Simulation summary

## pyrite-type SiO₂
TPSS results
remark: doubtful: it includes the strain energy of another functional's geometry
formation energy: -2.41 eV per atom
experimental value: SiO2 (phase not stated): formation enthalpy = -910.9 kJ/mol (298.15 K, solid)

## TiSnS2Se2 (P-3m1)
PET-OMat-S+D3(BJ) (machine-learned potential) results
formation energy: -0.82 eV per atom

## YSnGe (P6₃/mmc)
r²SCAN+SOC results
formation energy: -0.39 eV per atom

## Zr₂IrRh₃ (R-3m)
vdW-DF-C09 results
remark: doubtful: it includes the strain energy of another functional's geometry
formation energy: -0.64 eV per atom

## CdOsBr₆ (R-3)
LAK results
remark: doubtful: it includes the strain energy of another functional's geometry
formation energy: -0.65 eV per atom

## Al7PN2Sb4 (R3m)
r2SCAN results
formation energy: -0.18 eV per atom

## Ba₂La₂O₅ (P4/mmm)
LDA results
formation energy: -3.10 eV per atom

## Ni₅MgAs (P4/mmm)
rMS-RPBEl results
formation energy: -0.15 eV per atom

## Cu₇Tl (Fm-3m)
LDA results
formation energy: 0.16 eV per atom

## Sr₂GaSiAs (P2₁/m)
HSE06 results
remark: doubtful: it includes the strain energy of another functional's geometry
formation energy: -0.69 eV per atom

## AuS (P63/mmc)
r²SCAN+D3(BJ) results
formation energy: 0.25 eV per atom

## Bi₄Te₃ (R-3m)
rev-vdW-DF2 results
formation energy: -0.16 eV per atom